First-principles data

HSE run on triclinic CrO₃H₂ (space group P1, no. 1) finished: calculated bandgap energy = 0.36 eV
r²SCAN run on monoclinic AlCuSi₂N₄ (space group Pc, no. 7) finished: ΔHf = -1.07 eV atom⁻¹
GGA-PBE run on orthorhombic HoPt₂Ge (holmium platinum germanide) (space group Pnma, no. 62) (remark: 4f moments left out) finished: magnetic moment per atom = 0.00 μB per atom
GGA-PBE run on Ta5Os2B4 (space group Immm) finished: ΔHf = -0.63 eV atom⁻¹